Calculations on V-doped Si₃Ge (P-4m2, 2.08% of Si sites substituted, 7.5×10²⁰ cm⁻³) (long-range-ordered alloy, q = 0 dopant with periodic images, nearest neighbors 2 Si and 2 Ge, r2SCAN lattice of the undoped host, site point group mm2, no SOC) with LAK on r²SCAN geometries (remark: not checked against measurements; another form is close in energy, and other methods may prefer it) yield a calculated mean energy of the majority-spin in-gap impurity band above the valence band maximum of 0.54 eV, a calculated offset from the valence band maximum to the bottom of the majority-spin in-gap dopant band of 0.43 eV, a calculated energy from the top of the valence band to the top of the majority-spin impurity band within the bandgap of 0.60 eV, an occupation of the spin-up (majority) impurity band in the bandgap of 0.0 %, a weight of the majority-spin in-gap impurity states on the V site of 86 % and a contribution of the atoms neighboring V to the majority-spin in-gap impurity band of 3 %.
With LAK on r²SCAN geometries, we obtain for C-doped GaAlAs₂ (P-4m2, 1.4×10²¹ cm⁻³, 12.5% of Al sites substituted) (non-SOC calculation, ordered alloy host at its undoped r2SCAN lattice constants, periodic neutral impurity array) (remark: not checked against measurements) a calculated mean energy of the majority-spin in-gap impurity band above the valence band maximum of 1.26 eV, a calculated offset from the valence band maximum to the bottom of the majority-spin in-gap dopant band of 0.82 eV, a calculated energy from the top of the valence band to the top of the majority-spin impurity band within the bandgap of 1.40 eV, an occupation of the spin-up (majority) impurity band in the bandgap of 89 %, a weight of the majority-spin in-gap impurity states on the C site of 21 % and a contribution of the atoms neighboring C to the majority-spin in-gap impurity band of 40 %.
Calculations on AlAs (F-43m) with C on 3.12% of the Al sites (6.8×10²⁰ cm⁻³) (periodic array of neutral dopants, at the undoped r2SCAN lattice, no spin-orbit coupling) with LAK on r²SCAN geometries (remark: not checked against measurements) yield a calculated mean energy of the majority-spin in-gap impurity band above the valence band maximum of 1.29 eV, a calculated offset from the valence band maximum to the bottom of the majority-spin in-gap dopant band of 0.95 eV, a calculated energy from the top of the valence band to the top of the majority-spin impurity band within the bandgap of 1.38 eV, an occupation of the spin-up (majority) impurity band in the bandgap of 97 %, a weight of the majority-spin in-gap impurity states on the C site of 23 % and a contribution of the atoms neighboring C to the majority-spin in-gap impurity band of 42 %.
With r²SCAN, we obtain for F-43m SiGe containing 3.7×10²⁰ cm⁻³ of Mn_Ge defects (1.56% of Ge sites) (non-SOC calculation, ordered alloy host at its undoped r2SCAN lattice constants, periodic neutral impurity array) (remark: not checked against measurements; its carriers are neither clearly free nor bound; the valence band edge is ill-defined) a calculated mean energy of the majority-spin in-gap impurity band above the valence band maximum of 0.32 eV, a calculated offset from the valence band maximum to the bottom of the majority-spin in-gap dopant band of 0.10 eV, a calculated energy from the top of the valence band to the top of the majority-spin impurity band within the bandgap of 0.52 eV, an occupation of the spin-up (majority) impurity band in the bandgap of 4 %, a weight of the majority-spin in-gap impurity states on the Mn site of 23 % and a contribution of the atoms neighboring Mn to the majority-spin in-gap impurity band of 21 %.
Calculations on F-doped 2H-WS₂ (P63/mmc) with 1% of S sites substituted (3.7×10²⁰ cm⁻³) (bulk layered host, neutral dopants in periodic supercell geometry, lattice held at undoped r2SCAN+rVV10 values, site sym. m, w/o SOC) with r²SCAN on r²SCAN+rVV10 geometries (remark: not checked against measurements; another form is close in energy, and other methods may prefer it) yield a calculated mean energy of the majority-spin in-gap impurity band above the valence band maximum of 0.31 eV, a calculated offset from the valence band maximum to the bottom of the majority-spin in-gap dopant band of 0.30 eV, a calculated energy from the top of the valence band to the top of the majority-spin impurity band within the bandgap of 0.31 eV, an occupation of the spin-up (majority) impurity band in the bandgap of 100 %, a weight of the majority-spin in-gap impurity states on the F site of 6 % and a contribution of the atoms neighboring F to the majority-spin in-gap impurity band of 61 %.
With LAK on r²SCAN geometries, we obtain for the P63mc phase of AlN incorporating 1.3×10²¹ Si atoms per cm³ in place of 2.78% of its Al atoms (periodic array of neutral dopants, undoped r2SCAN lattice, site symmetry m, no SOC) (remark: not checked against measurements; another form is close in energy, and other methods may prefer it) a calculated mean energy of the majority-spin in-gap impurity band above the valence band maximum of 4.35 eV, a calculated offset from the valence band maximum to the bottom of the majority-spin in-gap dopant band of 4.19 eV, a calculated energy from the top of the valence band to the top of the majority-spin impurity band within the bandgap of 4.43 eV, an occupation of the spin-up (majority) impurity band in the bandgap of 100 %, a weight of the majority-spin in-gap impurity states on the Si site of 20 % and a contribution of the atoms neighboring Si to the majority-spin in-gap impurity band of 31 %.
With TASK on r²SCAN+rVV10 geometries, we obtain for P3̅m1 HfS₂ with Ta at 3.1×10²⁰ cm⁻³ on 2.08% of Hf sites (bulk layered compound, periodic impurities in the neutral charge state, lattice vectors from r2SCAN+rVV10 before doping, SOC off) (remark: not checked against measurements) a calculated mean energy of the majority-spin in-gap impurity band above the valence band maximum of 1.47 eV, a calculated offset from the valence band maximum to the bottom of the majority-spin in-gap dopant band of 1.38 eV, a calculated energy from the top of the valence band to the top of the majority-spin impurity band within the bandgap of 1.53 eV, an occupation of the spin-up (majority) impurity band in the bandgap of 100 %, a weight of the majority-spin in-gap impurity states on the Ta site of 52 % and a contribution of the atoms neighboring Ta to the majority-spin in-gap impurity band of 14 %.
Calculations on MgZnO2 (Pmc21) with Mo on 6.25% of the Mg sites (1.3×10²¹ cm⁻³) (ordered alloy, periodic array of neutral dopants, at the undoped r2SCAN lattice, site symmetry 1, no spin-orbit coupling) with r²SCAN (remark: not checked against measurements; another form is close in energy, and other methods may prefer it) yield a calculated mean energy of the majority-spin in-gap impurity band above the valence band maximum of 1.80 eV, a calculated offset from the valence band maximum to the bottom of the majority-spin in-gap dopant band of 1.71 eV, a calculated energy from the top of the valence band to the top of the majority-spin impurity band within the bandgap of 1.91 eV, an occupation of the spin-up (majority) impurity band in the bandgap of 100 %, a weight of the majority-spin in-gap impurity states on the Mo site of 76 % and a contribution of the atoms neighboring Mo to the majority-spin in-gap impurity band of 17 %.